Computed values

At the PBEsol level, Cu3Fe3Mn2Pt4 (No. 10) shows a mean distance from the Cu site to its 12 nearest neighbours of 2.634 Å.